{"compound": "cubic Y2O3", "space_group": "Ia-3", "system": "N on O's site next to Si on Y's site, charge +2, C1 symmetry", "method": "HSE06 at r2SCAN's lattice", "mean distance from Si to 3 O neighbours (for the defect's Si) [Å]": 1.676, "bond length N-O (at the defect) [Å]": 1.559}
{"compound": "hexagonal germanium oxide", "system": "H–vacancy complex (H_i–Vac_Ge), charge 0, spin 1/2, about C1 symmetry, nucleus: O with 1 Ge at 1.78 Å, with the most spin", "method": "HSE06 hybrid DFT", "net p spin on the atom (in its PAW sphere) [electrons]": 0.747}
{"compound": "As vacancy near the interface of Al2O3 on As-terminated GaAs(001)", "system": "0.7 Å into the GaAs from interface 1, the upper As-terminated (001) face of GaAs against Al2O3, at a site bonded to 2 Al + 2 Ga", "method": "HISS", "remark": "one site in one model; includes a wider rearrangement of the stack; the defect moves or rebonds away from this site; the carrier is trapped on other atoms nearby; the same calculation in HSE06 missed its lab check", "effective correlation energy U (charge -1) [eV]": 1.31}
{"compound": "3C-SiC", "space_group": "F-43m", "system": "interstitial Si, 3C polytype, charge +2, spin 1, about C3v symmetry, nucleus: C with 5 Si at 1.83 to 2.01 Å, 1.83 Å from the atom with the most spin, mean of 3 alike", "method": "HSE06 hybrid DFT", "remark": "the ground state is unsure; the cell is far too small for this state", "principal ¹³C hyperfine value (smallest in size) [MHz]": 26.5, "principal ¹³C hyperfine value (middle in size) [MHz]": 26.6, "principal ¹³C hyperfine value (largest in size) [MHz]": 26.9, "core-polarization part of the isotropic ¹³C hyperfine coupling [MHz]": 1.22}